Simulation summary

DFT (r2SCAN) run on Ga2 Ge1 Mg1 N4 [Cmc21] finished: volume = 11.5 Å³/atom
Ziman's formula (on r2SCAN's electron-phonon coupling, with PBEsol's spin-orbit correction) run on Co2PdTe4 [Fd-3m] finished: rise of the phonon-limited resistivity with temperature at 300 K in r2SCAN, with any correction for spin-orbit coupling = 0.360 % per K
r2SCAN+rVV10 run on manganese germanium diarsenide (MnGeAs2) [I-42d] finished: density = 4.98 g/cm³, energy above competing phases = 83 meV/atom, cohesive energy = 3.59 eV/atom
r2SCAN with the gap of HSE06, with independent particles run on ZnAlAsTe [Pmn21] finished: highest principal refractive index at 633 nm = 3.09
r2SCAN+U run on KNiO2 [C2/m] finished: energy of formation = -1.21 eV/atom
DFT (r2SCAN) run on N2 Nb1 Ti1 [R-3m] finished: bulk modulus = 311 GPa
r2SCAN+rVV10 run on rhombohedral Sb [R-3m], (01-15) surface finished: work function = 4.52 eV; vs experimental value: Sb (R-3m): work function = 4.55 eV (polycrystal, preferred literature value)
DFT (r2SCAN) run on As4 Ga6 O15 [P-1] finished: density = 4.48 g/cm³, energy above competing phases = 45 meV/atom, cohesive energy = 4.56 eV/atom
DFT (r2SCAN) run on Ag1 Au1 K2 Te2 [C2/m] finished: calculated band gap = 2.41 eV
DFT (PBEsol) run on Dy3 Mg13 [Pm-3m] (remark: 4f moments left out) finished: net moment = 0.00 μB/atom
DFT (r2SCAN) run on HfTaCo4 [F-43m] finished: bulk modulus = 207 GPa
DFT (r2SCAN) run on Ca1 La1 Ru1 [P4/mmm] finished: energy of formation = -0.02 eV/atom
r2SCAN+rVV10 run on In4 Li3 Pt4 Ti3 V1 [R3m] finished: energy of formation = -0.66 eV/atom
r2SCAN+rVV10 run on As2 La4 O4 S5 [P1] finished: volume = 20.2 Å³/atom
DFT (r2SCAN) run on zinc germanium nitride (ZnGeN2) [I-42d], (001)-oriented surface finished: surface energy = 2.08 J/m2
DFT (r2SCAN) run on B1 C14 N1 Si16 [P1] finished: volume = 10.4 Å³/atom
DFT (r2SCAN) run on Ca1 Na2 Nb2 O8 Ta2 [Amm2] finished: calculated band gap = 1.55 eV
DFT (r2SCAN) run on ordered MnGe0.25Si0.75 [P21], (001)-oriented surface finished: surface energy = 1.48 J/m2
DFT (PBEsol) run on Nb3 W1 [Fm-3m], (211)-oriented surface finished: work function = 3.92 eV
DFT (r2SCAN) run on H4 Li1 Pd3 [Pbam] finished: bulk modulus = 90 GPa
DFT (r2SCAN) run on half-Heusler TiNiSn [F-43m] finished: energy of formation = -0.58 eV/atom
DFT (r2SCAN) run on CuIn5S8 [F-43m] finished: volume = 22.1 Å³/atom
r2SCAN+U run on Fe1 Ge1 O4 Rb2 [I-4] finished: calculated least direct gap = 2.16 eV
DFT (r2SCAN) run on ordered Mg0.25Zn0.75O [P-43m], temperature: 300, grain: 20 finished: lattice thermal conductivity in its best direction at 300 K by the Boltzmann equation in r2SCAN = 34.48 W/(m K), mean lattice thermal conductivity with one isotope of each element at 300 K by the Boltzmann equation in r2SCAN = 37.33 W/(m K), share of the heat-carrying phonons' scattering that is by four-phonon collisions at 300 K by the Boltzmann equation in r2SCAN = 8.9 %, free path beyond which half of the heat is carried at 300 K by the Boltzmann equation in r2SCAN = 153.0 nm, lattice thermal conductivity along a at 300 K by the Boltzmann equation in r2SCAN = 34.48 W/(m K), lattice thermal conductivity along b at 300 K by the Boltzmann equation in r2SCAN = 34.48 W/(m K)